First-principles data

| crystal | space group | system | functional | mean surface energy [J/m²] | mean tensile surface stress averaged over directions [N/m] |
|---|---|---|---|---|---|
| BeSiSb2 | I-42d | (101) surface, ending in Sb over Be and, on the other side, ending in Be over Sb | r2SCAN+rVV10 | 1.09 | 1.2 |
| (101) SnTaHf surface | I4/mmm | a half layer of Sn termination above Ta and, on the other side, a half layer of Sn termination above Hf | DFT (r2SCAN) | 2.20 | 2.1 |